Simulation summary

HSE06 gives S substituting for Sb (site 1 of 2) in In7P2As2Sb3 in I-4m2 (1 in 6) a calculated gap between filled and empty levels of 0.000 eV.
PBEsol gives a substitutional oxygen impurity at the fluorine site in cubic francium rubidium lutetium fluoride (Fr₂RbLuF₆) in Fm3̄m, No. 225 (1 in 18) a calculated gap between filled and empty levels of 0.544 eV.
optB86b-vdW predicts that a neutral vacant tellurium site (site 5 of 7) in monoclinic Ge₂Sb₄STe₇ in Cm, No. 8 (42-atom cell) has a calculated gap between filled and empty levels of 0.097 eV.
B1WC gives rhombohedral iron chlorine boracite in R3c, No. 161 a calculated gap between filled and empty levels of 3.110 eV and a largest spin moment on one atom of 3.666 μB.
r²SCAN+D3(BJ) predicts that a substitutional lead impurity at the indium site in rhombohedral InGeTe in R3̄m, No. 166 (1 in 8) has a calculated gap between filled and empty levels of 0.000 eV.
r2SCAN predicts that a substitutional rhenium impurity at the titanium site in ramsdellite-type titanium dioxide (1 in 8) has a calculated gap between filled and empty levels of 0.883 eV.
SCAN+rVV10 gives As substituting for Ge in GeSb4Se4 in P-3m1 (1 in 4) a calculated gap between filled and empty levels of 0.000 eV.
rVV10 gives a substitutional manganese impurity at the arsenic site in rhombohedral arsenic telluride (1 in 14) a calculated gap between filled and empty levels of 0.000 eV.
PBEsol predicts that SrP4 in P-1 has a calculated gap between filled and empty levels of 0.093 eV.
PBEsol predicts that a neutral vacant strontium site (6-fold site) in hexagonal Sr₂Zn₂Sb₂O in P6₃/mmc, No. 194 (42-atom cell) has a calculated gap between filled and empty levels of 0.000 eV.
HSE06 gives a substitutional cadmium impurity at the gallium site (site 1 of 5) in trigonal Ga₅AlN₅As in P3m1, No. 156 (1 in 20) a calculated gap between filled and empty levels of 0.000 eV.
PBEsol gives a substitutional gallium impurity at the cadmium site in stannite Cu₂CdSnTe₄ (1 in 4) a calculated gap between filled and empty levels of 0.000 eV.
rev-vdW-DF2 gives a substitutional gold impurity at the platinum site (site 2 of 2) in triclinic PtSi₃As₂ in P1, No. 1 (1 in 6) a calculated gap between filled and empty levels of 0.000 eV.
PBEsol predicts that a neutral Hf-on-Mn antisite in MnIn2HfO6 in R3 (40-atom cell) has a calculated gap between filled and empty levels of 0.704 eV.
LDA gives trigonal Bi₂InSb₃Te₉ in P3m1, No. 156 a calculated gap between filled and empty levels of 0.077 eV.
HSEsol predicts that a substitutional niobium impurity at the vanadium site in monoclinic strontium vanadium oxide (SrVO₃) in P2₁/m, No. 11 (1 in 6) has a calculated gap between filled and empty levels of 1.441 eV, a net spin moment of the cell of 6 μB and a largest spin moment on one atom of 1.510 μB.
PBEsol predicts that a substitutional platinum impurity at the zinc site in stannite copper zinc germanium selenide (1 in 4) has a calculated gap between filled and empty levels of 0.000 eV.
HSE06 gives triclinic calcium copper tungsten oxide (CaCuW₂O₈) in P1̄, No. 2 a calculated gap between filled and empty levels of 3.106 eV and a largest spin moment on one atom of 0.765 μB.
optB88-vdW predicts that Ge substituting for B (next to 4 As) in B4PAs2Sb in R3m (1 in 16) has a calculated gap between filled and empty levels of 0.000 eV.
TPSSh gives VTaO4 in P2/c a calculated gap between filled and empty levels of 1.531 eV and a largest spin moment on one atom of 1.816 μB.
HISS gives a substitutional tin impurity at the bismuth site in monoclinic yttrium bismuth oxide (YBiO₃) in C2/c, No. 15 (1 in 8) a calculated gap between filled and empty levels of 2.090 eV, a net spin moment of the cell of 1 μB and a largest spin moment on one atom of 0.144 μB.
HSE06 predicts that Al substituting for Tl in Pd2TlSe3 in P-3m1 (25% Al) has a calculated gap between filled and empty levels of 0.000 eV.
LDA gives a neutral Cu interstitial in MgCdZn5O7 in R3m (42-atom cell) a calculated gap between filled and empty levels of 0.000 eV.
PBEsol predicts that a neutral vacant cadmium site (site 2 of 5) in trigonal Cd₅ZnS₃Se₃ in P3m1, No. 156 (36-atom cell) has a calculated gap between filled and empty levels of 0.000 eV.